Simulation summary

Within r²SCAN+rVV10, an antipolar Pbca HfO2 (210) slab in vacuum (5 cation layers) (indexed on a 10.0 × 5.2 × 5.0 Å cell, bare) (remark: not checked against measurements; the k-mesh can miss a band edge) is found to have an electron affinity (from the bulk band edge, face with the higher vacuum level) of 1.57 eV and an electron affinity (from the bulk band edge, face with the lower vacuum level) of 1.48 eV.